Computed values

## the gas-phase dissociative electron attachment e⁻ + GeH2(py) → GeH2⁻ + pyridine, py: pyridine
r2SCAN-D4//ωB97X-D3(BJ) results
remark: not checked against measurements
thermochemical threshold energy at 0 K: -0.11 eV

## gas-phase dissociative electron attachment e⁻ + TaEtCl2 → TaCl2⁻ + C2H5
PBE0-D3(BJ)//ωB97X-D3(BJ) results
remark: not checked against measurements; a ground state's spin is unsure
thermochemical threshold energy at 0 K: 1.47 eV

## the gas-phase ion-pair formation e⁻ + GaMe(OH2) → Ga(OH2)⁺ + CH3⁻ + e⁻
r2SCAN-D4//ωB97X-D3(BJ) results
remark: not checked against measurements
thermochemical threshold energy at 0 K: 7.89 eV

## gas-phase ion-pair formation e⁻ + (SiMeCl2)2 → CH3SiClSiCl2CH3⁺ (rearranged) + Cl⁻ + e⁻, parent molecule: 1,1,2,2-tetrachloro-1,2-dimethyldisilane
ωB97M-V//ωB97X-D3(BJ) results
remark: not checked against measurements
thermochemical threshold energy at 0 K: 7.87 eV

## the gas-phase dissociative ionization e⁻ + IrO2F2 → IrO2F + F⁺ + 2 e⁻
CCSD(T)//ωB97X-D3(BJ) results
remark: not checked against measurements; some of this molecule's thresholds have a large triples correction
thermochemical threshold energy at 0 K: 19.20 eV

## electron-induced cleavage of a free SbO(OH)₂ molecule into neutral SbO(OH), the OH⁺ fragment ion and 2 outgoing electrons
ωB97M-V//ωB97X-D3(BJ) results
remark: not checked against measurements
thermochemical threshold energy at 0 K: 14.91 eV

## gas-phase ion-pair formation e⁻ + PhCHO → Ph⁻ + HCO⁺ + e⁻, parent molecule: benzaldehyde
r2SCAN-D4//ωB97X-D3(BJ) results
remark: not checked against measurements
thermochemical threshold energy at 0 K: 11.58 eV

## electron-induced cleavage of a free HfF₃(OH) molecule into neutral HfF₃, the OH⁺ fragment ion and 2 outgoing electrons
CCSD(T)//ωB97X-D3(BJ) results
remark: not checked against measurements
thermochemical threshold energy at 0 K: 18.74 eV

## dissociative electron capture by gaseous Al(NH₂)₃ to form the Al(NH₂)₂⁻ anion and neutral NH₂
B2GP-PLYP-D3(BJ)//ωB97X-D3(BJ) results
remark: not checked against measurements
thermochemical threshold energy at 0 K: 3.60 eV

## dissociative ionization of gas-phase ScF₃ by electron impact to give ScF₂⁺ + F + 2e⁻
ωB97M-V//ωB97X-D3(BJ) results
remark: not checked against measurements
thermochemical threshold energy at 0 K: 13.75 eV

## the gas-phase dissociative ionization e⁻ + CH2Ph → Ph⁺ + CH2 + 2 e⁻, parent molecule: benzyl radical
CCSD(T)//ωB97X-D3(BJ) results
remark: not checked against measurements
thermochemical threshold energy at 0 K: 13.47 eV

## gas-phase dissociative electron attachment e⁻ + SnH2Me2 → SnHMe2⁻ + H
B2GP-PLYP-D3(BJ)//ωB97X-D3(BJ) results
remark: not checked against measurements
thermochemical threshold energy at 0 K: 1.57 eV

## the gas-phase dissociative ionization e⁻ + GeCl(OEt) → Ge(OEt) + Cl⁺ + 2 e⁻
ωB97M-V//ωB97X-D3(BJ) results
remark: not checked against measurements
thermochemical threshold energy at 0 K: 17.31 eV

## the gas-phase dissociative ionization e⁻ + Hf(OMe)4(OH2) → Hf(OMe)3(OH2) + OCH3⁺ (rearranged) + 2 e⁻
B2GP-PLYP-D3(BJ)//ωB97X-D3(BJ) results
remark: not checked against measurements
thermochemical threshold energy at 0 K: 12.40 eV

## reaction OsOF₃(g) + e⁻ → OsF₃⁺(g) + O⁻(g) + e⁻
PBE0-D3(BJ)//ωB97X-D3(BJ) results
remark: not checked against measurements
thermochemical threshold energy at 0 K: 13.53 eV

## the gas-phase ion-pair formation e⁻ + Ni(CO)(PMe3) → Ni(PMe3)⁻ (as loosely held pieces) + CO⁺ + e⁻
r2SCAN-D4//ωB97X-D3(BJ) results
remark: not checked against measurements; the double hybrid and the other functionals disagree
thermochemical threshold energy at 0 K: 16.70 eV